r2SCAN+rVV10 with independent particles and G0W0's gap, at long wavelengths predicts that orthorhombic AlOI in Pca2$_{1}$ (gap: G0W0, wavelength: 230, thickness: 500) has a long-wave refractive index by independent particles of 1.83 and a long-wave birefringence by independent particles of 0.145.